Calculated properties

compound & system & theory & remark & O 1s binding energy shift in the initial-state approximation, relative to the O mean in the pristine film [eV] & defect-induced initial-state shift in the O 1s binding energy of the same atom [eV] \\
\hline
amorphous InGaZnO4 of low density (5.24 g/cm³) & O atom (bonded to 2 In and 1 Ga; to 1 In, 1 Ga and 1 Zn without the defect; 3.01 Å from the defect) at an O vacancy holding two H (charge +2; as one H on metal and a hydroxyl; the missing O was bonded to 2 In and 2 Zn; nearest metals Zn at 1.9 Å, Zn at 2.0 Å, In at 2.3 Å, In at 2.7 Å and Ga at 3.5 Å) & DFT (r2SCAN) & not checked against measurements; a learned potential made the glass; without the cell's charged background, about 0.2 eV higher per unit of positive charge; with the core hole its sign may differ & 0.06 & 0.02 \\